clean Cu(111), recoil ejection of Cu from the surface, one recoil event of 5.187 eV, momentum normal to the surface and toward the vacuum, outermost Cu held to the surface by 9 Cu–Cu bonds, 0.66 nm² cell at 0 K by r2SCAN molecular dynamics (remark: may be off, as the trajectory didn't conserve energy well) => ΔPE at 14.41 fs 0.39 eV, ΔPE at 26.34 fs 0.91 eV, ΔPE at 41.77 fs 1.70 eV, ΔPE at 59.2 fs 2.59 eV, ΔPE at 76.1 fs 3.30 eV, ΔPE at 100.71 fs 3.99 eV
neutral N atom interacting with a neutral Ti atom in vacuum, lowest electronic state found, head-on collision, vs. center-of-mass energy by scalar-relativistic MP2 (remark: not checked against measurements) => classical turning point at 1000 eV 0.3445 Å, classical turning point at 3000 eV 0.2117 Å